Simulation summary

We ran DFT (r2SCAN) on an O vacancy holding two H in amorphous In-Ga-Zn oxide (In:Ga:Zn = 5:1:3) (6 sampled sites that can trap electrons, Fermi level at the conduction band minimum) (remark: a learned potential made the glass; not checked against measurements) and found that its share of sites whose stable charge is +2 is 100 %.
We ran hybrid DFT (HSE06) on an O vacancy occupied by two H in amorphous In-Ga oxide with In:Ga = 1:5 (n = 8 electron-trap sites, EF = E_CBM) (remark: a learned potential made the glass; not checked against measurements) and found that its share of sites whose stable charge is +2 is 62 % and its share of sites whose stable charge is 0 is 38 %.
When V_O in amorphous In-Ga-Zn-O (In:Ga:Zn = 5:1:6 at. ratio) (n = 27 electron-trap sites, EF = E_CBM) is calculated with hybrid DFT (HSE06) (remark: a learned potential made the glass; not checked against measurements), the share of sites whose stable charge is +2 is 78 % and the share of sites whose stable charge is 0 is 22 %.
When an O vacancy in amorphous In-Ga oxide (In:Ga = 1:1) (32 sampled sites that can trap electrons, Fermi level at the conduction band minimum) is calculated with hybrid DFT (HSE06) (remark: a learned potential made the glass; not checked against measurements), the share of sites whose stable charge is +2 is 78 % and the share of sites whose stable charge is 0 is 22 %.
When an O vacancy holding two H in amorphous In-Zn oxide (In:Zn = 2:1) (8 sampled sites that can trap electrons, Fermi level at the conduction band minimum) is calculated with hybrid DFT (HSE06) (remark: a learned potential made the glass; not checked against measurements), the share of sites whose stable charge is +2 is 100 %.
When V_O in amorphous In-Zn-O (In:Zn = 5:1 at. ratio) (n = 19 electron-trap sites, EF = E_CBM) is calculated with HSE06 (relaxed in HSE06) (remark: a learned potential made the glass; not checked against measurements), the share of sites whose stable charge is +2 is 84 % and the share of sites whose stable charge is 0 is 16 %.